Simulation summary

tetragonal Hf₂Zr₃C₂N₃(001) slab (I4/mmm, #139), film thickness 11.4 Å | DFT-PBEsol | surface energy γ: 1.4 J m-2
rhombohedral As₁₄BeTe₂₀ (R3̄, #148) | HSE06+D3(BJ) | calculated largest gap near EF: 0.460 eV | calculated occupied-unoccupied gap: 0.000 eV
YScTa2O8 (P2) | DFT-r2SCAN (remark: doubtful) | harmonic average of the effective mass of holes over crystal directions: 2.798 m₀
orthorhombic La₂YRhPd₂Sn₃ (Amm2, #38) | HISS | calculated Eg: 0.0 eV
TaCrGaC (P-6m2), neutral H interstitial, 32-atom cell, from the pure elements | GAM (remark: doubtful: it includes the strain energy of another functional's geometry) | formation enthalpy: 0.7 eV
trigonal PtSSe (P3m1, #156) | rev-vdW-DF2 | density of states within about 0.4 eV of the Fermi energy: 0.223 states/eV per atom
Hf2CoCu3Al2 (P3m1), neutral Hf vacancy (8-fold site), 32-atom cell | DFT-HSE06 | density of states within about 0.4 eV of the Fermi energy: 0.393 states/eV per atom
Y12Ni6Sn (Im-3), Pd substituting for Ni, 1 in 12 | DFT-r2SCAN | cell parameter a: 9.751 Å | average bond length at the dopant site (7 nearest neighbors): 2.835 Å | lattice volume change on a per-atom basis: 0.660 %
cubic Zr₃Au₂Al (Fd3̄m, #227), substitutional Li impurity at the Au site, sublattice concentration 1/8 | DFT-r2SCAN (remark: doubtful) | substitutional energy: 1.2 eV
rhombohedral SrLa₃MgIn₃ (R3m, #160) | DFT-HSE06 (remark: doubtful: it includes the strain energy of another functional's geometry) | E_f: -0.5 eV atom⁻¹
orthorhombic ordered Cs₀.₅Na₀.₅C (Pbcm, #57) | DFT-r2SCAN | cell parameter a: 8.318 Å | lattice parameter b: 6.906 Å | lattice constant c: 6.517 Å
TaTi2Fe (Ama2) | DFT-PBEsol (remark: doubtful: the cells may differ in a second way, such as a distortion that only some of them made, so their differences needn't come from the stated change) | mixing energy relative to Ta₃Fe and Ti₃Fe in the Pm3̄n structure: -13.59 meV/atom